Computed values

compound & symmetry & method & volume [Å³/atom] \\
\hline
Fr2Pu3S6 & No. 12 & r2SCAN+rVV10 & 32.8 \\